First-principles data

According to r2SCAN+rVV10, monoclinic KCa$_2$NpBr$_8$ (space group P2/m, monoclinic) has a m*$_{DOS}$ (electrons) of 18 m_e, an effective density of states in the conduction band at 300 K of 1.9e+21 cm^-3, an energy distance to the next-lowest conduction band with the same spin orientation of 0.10 eV, a hole eff. mass of 46 m_e, a density-of-states mass m$_d$* for holes of 11 m_e and an effective DOS N$_v$ (T = 300 K) of 9.6e+20 cm^-3.